Calculated properties

GeBrCl (Pmm2) | optB86b-vdW | net magnetic moment 0.00 μB/atom
potassium niobium sulfide K₃NbS₄ (I-43m, no. 217) | an independent-particle absorption spectrum (r²SCAN, shifted to HSE06's gap) | birefringence at 589 nm 0.000 | refractive index at 589 nm 2.20 | calculated height of the onset of absorption above the band gap 0.00 eV
RbNbB2O6 (Pmn21) | DFT-r2SCAN | density 3.50 g/cm³ | energy above competing phases -12 meV/atom | cohesive energy 6.34 eV/atom
cerium disulfide (Fm-3m, no. 225) | DFT-r2SCAN | density 4.81 g/cm³ | energy above competing phases 40 meV/atom | cohesive energy 5.32 eV/atom; vs measured: CeS2 (cubic): density = 4.9 g/cm³; CeS2 (phase not stated): cohesive energy = 385.25 kcal/mol